formula & space group & method & volume [Å³/atom] \\
\hline
Y3IrC4 & C2/m & DFT-r2SCAN & 15.4 \\
NpH2Br8 & C2/m & r²SCAN+rVV10 & 29.9 \\
Mg2CoGa & P63/mmc & DFT-r2SCAN & 16.7 \\
La6Pt13Zn4 & Im-3m & DFT-r2SCAN & 20.0 \\